Simulation summary

transition-state theory on RPBE-D3(0) on r2SCAN+rVV10 geometries predicts that one Se atom on free-standing monolayer 1H-MoS2 with two S vacancies, one in each face and as close as they can be (remark: not checked against measurements; bonds of the sheet break open; only between two bound sites, not for getting free; assumes that the spin changes freely; rough, by a factor of ten or more; no tunnelling) has a log₁₀(k/s⁻¹) for through-sheet barrier crossing from the landing site at 25 °C of -50.3 and a log₁₀(k/s⁻¹) for through-sheet barrier crossing from the landing site at 400 °C of -15.3.
RPBE on rescaled r2SCAN geometries predicts that the V_N–P complex in TaN in P-6m2 (P coordinated by 6 Ta and 8 N) (remark: not checked against measurements; the small cell strains the interstitial, raising its energy) has a binding energy of interstitial phosphorus to the vacancy excluding ZPE (positive for attraction) of 8.31 eV and a trapping energy of interstitial phosphorus at the vacancy (positive if trapping is favourable, including r2SCAN zero-point energy) of 8.30 eV.